First-principles data

- pristine Ru(0001), surface Ru atom (bonded to H and 9 Ru; level with the adsorbate-free surface's top heavy atom) beside intact adsorbed Zr(NEtMe)4, coverage 0.63 per nm²: PBEsol ΔSCF on r²SCAN+rVV10 geometries (remark: its lab check passed, but had no case like this) core-level Ru 3d5/2 binding energy (from the Fermi level, calibrated to one measured line) 279.71 eV, core-level Ru 3d5/2 binding-energy shift (relative to the substrate's own line) -0.28 eV